r2SCAN+D4 predicts that C3H3S2I (P-1) has an energy above the lowest-energy combination of other phases of 162 meV per atom.

r²SCAN predicts that V3WMn8Al2Si2 (P4/mmm) (remark: with spin-orbit coupling) has an energy above the lowest-energy combination of other phases of 63 meV per atom.

r2SCAN+rVV10 predicts that Tl2HgSe4 (Cmc21) has an energy above the lowest-energy combination of other phases of 47 meV per atom.

r2SCAN+U predicts that LiCrTcO4 (P2_1) has an energy above the lowest-energy combination of other phases of 44 meV per atom.